DFT results

| Crystal | Symmetry | System | Method | Remark | Result |
|---|---|---|---|---|---|
| BaSrMgSi2O7 | P21 | - | r2SCAN | - | dominant Raman mode frequency 895 cm-1; percentage of the total Raman spectral area in the strongest line 28; Raman efficiency dS/dΩ of the most intense line 21 ×10⁻⁹ per cm per sr; total Raman scattering efficiency 77 ×10⁻⁹ per cm per sr; average high-frequency dielectric constant ε_∞ 2.77 |
| Cd₂PdSr | No. 63 | - | r2SCAN | - | percentage change in lattice constant a for a volume change of 1% 0.20; percentage b-axis strain at 1% volumetric strain 0.51; percent c-axis strain at 1% volumetric strain 0.29 |
| Na₃NpO₆H₂ | No. 43 | - | r2SCAN | - | wavenumber ν̃ of the most intense IR line 675 cm-1; intensity of the strongest IR band 1262 km/mol; total intensity of the IR-active modes 5863 km/mol; largest ω_LO among the polar modes 3665 cm-1 |
| Sr2PbO4 | Pbam | holes | HSE06 + spin-orbit coupling | - | Seebeck coefficient at 600 K and a carrier concentration of 1e+18 cm⁻³ 765 μV K⁻¹; Seebeck coefficient at 600 K and a carrier concentration of 1e+19 cm⁻³ 567 μV K⁻¹; Seebeck coefficient at 600 K and a carrier concentration of 1e+20 cm⁻³ 370 μV K⁻¹; Seebeck coefficient at 600 K and a carrier concentration of 1e+21 cm⁻³ 182 μV K⁻¹ |
| Fe2(SeO3)3 | P63/m | at 300 K | r2SCAN+U | - | κ_L ∥ a (within one 100 nm grain) 1.2 W m⁻¹ K⁻¹; κ_L ∥ b (within one 100 nm grain) 1.2 W m⁻¹ K⁻¹; lattice thermal conductivity along the c axis within a single 100 nm grain 4.3 W m⁻¹ K⁻¹ |
| BaP₂ | No. 14 | - | r2SCAN + spin-orbit coupling | The undoped crystal's own electrons and holes change the coefficient by 10 μV/K or more up to 10¹⁸ per cm³ at 600 K and up to 10¹⁹ at 900 K, and the second set's often at heavier doping and lower temperature too. Those values hang on the gap, and on giving electrons and holes the same relaxation time. r2SCAN usually makes a gap too narrow. HSE06 gives these bands a gap of 1.12 eV | largest principal value of the undoped σ/τ tensor at 600 K 0.0052 ×10¹⁸ per Ω m s; largest principal value of the undoped σ/τ tensor at 900 K 0.12 ×10¹⁸ per Ω m s; undoped σ/τ along the second-best conducting axis at 600 K 0.0032 ×10¹⁸ per Ω m s; undoped σ/τ along the second-best conducting axis at 900 K 0.073 ×10¹⁸ per Ω m s; smallest eigenvalue of the σ/τ tensor at zero doping and 600 K 0.0024 ×10¹⁸ per Ω m s; smallest eigenvalue of the σ/τ tensor at zero doping and 900 K 0.052 ×10¹⁸ per Ω m s |
| Ba2PtHfO6 | Fm-3m | electrons | r2SCAN + spin-orbit coupling | - | Seebeck coefficient at 900 K and a carrier concentration of 1e+18 cm⁻³ -769 μV K⁻¹; Seebeck coefficient at 900 K and a carrier concentration of 1e+19 cm⁻³ -571 μV K⁻¹; Seebeck coefficient at 900 K and a carrier concentration of 1e+20 cm⁻³ -373 μV K⁻¹; Seebeck coefficient at 900 K and a carrier concentration of 1e+21 cm⁻³ -183 μV K⁻¹ |
| P2S3 | Pmn21 | - | r2SCAN+rVV10 | - | mean P on-site force constant 210 N/m; mean S on-site force constant 154 N/m |
| NiTaAs | No. 62 | positive charge carriers (holes) | r2SCAN + spin-orbit coupling | The undoped crystal's own electrons and holes change the coefficient by 10 μV/K or more up to 10²¹ per cm³ at 300 K, up to 10²¹ at 600 K and up to 10²¹ at 900 K, and the second set's often at heavier doping and lower temperature too. Those values hang on the overlap, and on giving electrons and holes the same relaxation time. r2SCAN can close a real gap. HSE06 gives these bands no gap | Seebeck coefficient at 900 K and a carrier concentration of 1e+18 cm⁻³ 11 μV K⁻¹; Seebeck coefficient at 900 K and a carrier concentration of 1e+19 cm⁻³ 11 μV K⁻¹; Seebeck coefficient at 900 K and a carrier concentration of 1e+20 cm⁻³ 18 μV K⁻¹; Seebeck coefficient at 900 K and a carrier concentration of 1e+21 cm⁻³ 57 μV K⁻¹ |
| Bi₂MgCa₂ | No. 36 | - | r2SCAN + spin-orbit coupling | The undoped crystal's own electrons and holes change the coefficient by 10 μV/K or more up to 10¹⁸ per cm³ at 300 K, up to 10¹⁹ at 600 K and up to 10¹⁹ at 900 K, and the second set's often at heavier doping and lower temperature too. Those values, of which some even have their sign reversed, hang on the gap, and on giving electrons and holes the same relaxation time. r2SCAN usually makes a gap too narrow. HSE06 gives these bands a gap of 0.20 eV | undoped electrical conductivity over relaxation time along the c axis at room temperature 0.075 ×10¹⁸ per Ω m s; undoped electrical conductivity over relaxation time along the c axis at 600 K 0.66 ×10¹⁸ per Ω m s; undoped electrical conductivity over relaxation time along the c axis at 900 K 1.6 ×10¹⁸ per Ω m s |
| GdScO3 | Pnma | at 300 K | r2SCAN | - | force from third-order IFCs as % of that from second-order IFCs at classical thermal displacements 14; four-phonon share of heat-carrying phonon scattering in per cent 14; off-diagonal contribution to lattice thermal conductivity in percent 11 |
| V₄Al₂O₉ | No. 15 | - | r2SCAN+U | - | net spin moment 0.0 μB per atom |
| AuAg₅F₄ | No. 8 | - | r2SCAN | signs depend on the cell's orientation | e11 coefficient 0.14 C/m²; e12 coefficient 0.19 C/m²; e13 coefficient -0.15 C/m²; e15 coefficient -0.02 C/m²; e24 coefficient -0.04 C/m²; e26 coefficient -0.02 C/m² |
| CoVS3 | P21/m | - | r2SCAN+rVV10 and HSE06 | - | static ε_r 16 |
| ordered Ge₀.₅Si₀.₅ | No. 51 | at T = 600 K | r2SCAN | - | force from third-order IFCs as % of that from second-order IFCs at classical thermal displacements 20; four-phonon share of heat-carrying phonon scattering in per cent 13; off-diagonal contribution to lattice thermal conductivity in percent 0.00 |
| Ni₃Cs₂Se₄ | No. 69 | - | r2SCAN+rVV10 | - | vibrational free energy F_vib at T = 50 K 27 meV per atom; vibrational free energy F_vib at T = 100 K 21 meV per atom; vibrational free energy F_vib at T = 200 K -3 meV per atom; vibrational free energy F_vib at T = 298 K -37 meV per atom; vibrational free energy F_vib at T = 600 K -187 meV per atom; vibrational free energy F_vib at T = 1000 K -445 meV per atom |
| CdOHCl | No. 186 | electron carriers | HSE06 + spin-orbit coupling | - | max. power factor/τ (T = 300 K) 2.4 ×10¹⁰ W/(m K² s); max. power factor/τ (T = 600 K) 6.6 ×10¹⁰ W/(m K² s); max. power factor/τ (T = 900 K) 12 ×10¹⁰ W/(m K² s) |
| LaAgTe2 | P21/c | - | r2SCAN+rVV10 | - | RMS atomic displacement (Te, a axis, 298 K) 0.113 Å; root mean square displacement (RMSD) of Te along the crystallographic b axis at 298 K 0.102 Å; Te c-axis RMS displacement at 298 K 0.103 Å |
| Zr₂CoS₄ | No. 8 | - | r2SCAN | - | Co phonon band center 176 cm-1; Zr phonon band center 159 cm-1; S phonon band center 272 cm-1 |
| MgInVO4 | P4122 | at 600 K | r2SCAN+U | - | lattice thermal conductivity (k_L) 8.0 W m⁻¹ K⁻¹; κ_L (isotopically pure) 8.0 W m⁻¹ K⁻¹; lattice contribution to the thermal conductivity with 100 nm grains 5.2 W m⁻¹ K⁻¹; lattice thermal diffusivity α_L 2.4 mm²/s; volumetric specific heat at constant volume 3.33 MJ/(m³ K); anharmonic linewidth/frequency (heat-capacity-weighted, %) 2.8 |
| layered perovskite Ta₂SrLi₂O₇ | No. 139 | electron carriers | r2SCAN + spin-orbit coupling | - | max. power factor/τ (T = 300 K) 7.2 ×10¹⁰ W/(m K² s); max. power factor/τ (T = 600 K) 20 ×10¹⁰ W/(m K² s); max. power factor/τ (T = 900 K) 33 ×10¹⁰ W/(m K² s) |
| BN | No. 42 | positive charge carriers (holes) | HSE06 + spin-orbit coupling | - | Seebeck coefficient at 600 K and a carrier concentration of 1e+18 cm⁻³ 649 μV K⁻¹; Seebeck coefficient at 600 K and a carrier concentration of 1e+19 cm⁻³ 451 μV K⁻¹; Seebeck coefficient at 600 K and a carrier concentration of 1e+20 cm⁻³ 258 μV K⁻¹; Seebeck coefficient at 600 K and a carrier concentration of 1e+21 cm⁻³ 105 μV K⁻¹ |
| LaYSe3 | Pnma | at 600 K | r2SCAN+rVV10 | - | upper cut-off frequency enclosing 50% of the integrated spectral thermal conductivity κ(ω) 53 cm-1; upper cut-off frequency enclosing 90% of the integrated spectral thermal conductivity κ(ω) 126 cm-1 |
| ZnIr₂B₂ | No. 139 | - | PBEsol + spin-orbit coupling | - | λ_e-ph 0.09; relative contribution of the three lowest phonon branches to λ 46 %; critical temperature for superconductivity 0.00 K; T_c^aniso 0.00 K; γ (with electron-phonon mass enhancement) 1.4 mJ/(K² mol of formula units); Fermi-level density of states g(E_F) summed over spin 0.11 per eV per atom |